Calculated properties

gaseous tetraethoxysilane (Si(OEt)4), C atom (bonded to 3 H and C; one of 4 alike), isolated molecule by r2SCAN+rVV10 -> C-H bond distance 1.09 angstrom, bond length d(C-C) 1.51 angstrom
amorphous SiO2 surface at a coverage of 4.1 OH per nm², C atom (in a molecule with no bond to the surface; bonded to H, C and 2 Co) of intact adsorbed dicobalt hexacarbonyl tert-butylacetylene, adsorption density 0.69 nm⁻² by r2SCAN+rVV10 (remark: one small patch, and a learned potential made the glass; the surface is metastable, as it has a lower form) -> C-H bond distance 1.08 angstrom, bond length d(C-C) 1.35 angstrom, C-Co bond distance 1.94 angstrom, height relative to the topmost heavy atom of the surface before adsorption -0.1 angstrom
amorphous Al2O3 surface at a coverage of 7.2 OH per nm², C atom (bonded to H and 2 C; one of 5 alike) of intact adsorbed benzaldehyde, adsorption density 0.90 nm⁻² by r2SCAN+rVV10 (remark: one small patch, and a learned potential made the glass; the surface is metastable, as it has a lower form) -> C-H bond distance 1.08 angstrom, d_min(C–C) 1.39 angstrom, maximum C–C bond length 1.40 angstrom, height relative to the topmost heavy atom of the surface before adsorption 1.2 angstrom
bare amorphous InGaZnO4 substrate, C atom (bonded to 3 H and Al; C-Al 1.95 Å) of intact adsorbed AlMe3, adsorption density 0.86 nm⁻² by r2SCAN+rVV10 (remark: one small patch, and a learned potential made the glass; at best metastable, as a reacted form is lower) -> C-H bond distance 1.09 angstrom, height relative to the topmost heavy atom of the surface before adsorption 2.9 angstrom